Simulation summary

[N12-SX] Hf1 S6 Zr2 (#148), isolated sheet, thickness 1 layer: computed band gap = 2.1 eV